1. TiPd6Tl in P4/mmm: DFT (r2SCAN) permittivity at 633 nm (ε1) 4.0, permittivity at 633 nm (ε2) 40
2. CrMnNi₂ in I4̄m2, #119: DFT (r2SCAN) permittivity at 633 nm (ε1) 8.9, permittivity at 633 nm (ε2) 32
3. Ti₂NiP in P2₁/m, #11: DFT (r2SCAN) permittivity at 633 nm (ε1) 5.4, permittivity at 633 nm (ε2) 18
4. MgTi₃Pd₁₂ in P4/mmm, #123: DFT (r2SCAN) permittivity at 633 nm (ε1) -7.2, permittivity at 633 nm (ε2) 47
5. Ba₂Zn₃Al in Cm, #8: DFT (r2SCAN) permittivity at 633 nm (ε1) -2.8, permittivity at 633 nm (ε2) 14
6. ScZn2Sn2 in Cmcm: DFT (r2SCAN) permittivity at 633 nm (ε1) -2.4, permittivity at 633 nm (ε2) 33
7. Y₂Rh₃Pt in R3̄m, #166: DFT (r2SCAN) permittivity at 633 nm (ε1) -9.5, permittivity at 633 nm (ε2) 27
8. titanium diantimonide (TiSb₂) in I4/mcm, #140: DFT (r2SCAN) permittivity at 633 nm (ε1) 13, permittivity at 633 nm (ε2) 34
9. Li₂MgPd₂In₂ in R3̄m, #166: DFT (r2SCAN) permittivity at 633 nm (ε1) -13, permittivity at 633 nm (ε2) 7.9
10. Y₃Mg₃IrCuGa in P6̄, #174: DFT (r2SCAN) permittivity at 633 nm (ε1) -3.8, permittivity at 633 nm (ε2) 22
11. TaNi₂TeSe in Pnma, #62: r²SCAN+rVV10 permittivity at 633 nm (ε1) 3.9, permittivity at 633 nm (ε2) 19
12. BaPd₃S₄ in Pm3̄n, #223: DFT (r2SCAN) permittivity at 633 nm (ε1) 6.3, permittivity at 633 nm (ε2) 11
13. Mg₂In₂Bi₃ in P1̄, #2: r²SCAN+rVV10 permittivity at 633 nm (ε1) -3.9, permittivity at 633 nm (ε2) 23
14. LaPtAgSn₂ in P4/nmm, #129: DFT (r2SCAN) permittivity at 633 nm (ε1) 2.2, permittivity at 633 nm (ε2) 16
15. Mg₂Pd₈Ag in C2/m, #12: DFT (r2SCAN) permittivity at 633 nm (ε1) -8.4, permittivity at 633 nm (ε2) 19
16. HoRhGe₂ in Immm, #71: DFT (r2SCAN) permittivity at 633 nm (ε1) 5.0, permittivity at 633 nm (ε2) 16
17. SrNi₃Zn₂ in P6/mmm, #191: DFT (r2SCAN) permittivity at 633 nm (ε1) -8.4, permittivity at 633 nm (ε2) 13
18. Ca₃Rh₂Bi₃ in Cmcm, #63: r²SCAN+rVV10 permittivity at 633 nm (ε1) 0.58, permittivity at 633 nm (ε2) 14
19. Y₂MgGa in P4/mmm, #123: DFT (r2SCAN) permittivity at 633 nm (ε1) -3.7, permittivity at 633 nm (ε2) 19
20. Sr₂Rh₄InAs₃ in P4̄m2, #115: DFT (r2SCAN) permittivity at 633 nm (ε1) -4.3, permittivity at 633 nm (ε2) 15
21. HfZr12Al3 in P4/mmm: DFT (r2SCAN) permittivity at 633 nm (ε1) -3.2, permittivity at 633 nm (ε2) 22
22. V2Ni3Pt4 in C2/m: DFT (r2SCAN) permittivity at 633 nm (ε1) -6.0, permittivity at 633 nm (ε2) 66
23. Mg₃Zn₂Ga₃ in Cmcm, #63: DFT (r2SCAN) permittivity at 633 nm (ε1) -13, permittivity at 633 nm (ε2) 30
24. AgS in Cmcm, #63: DFT (r2SCAN) permittivity at 633 nm (ε1) 4.4, permittivity at 633 nm (ε2) 3.7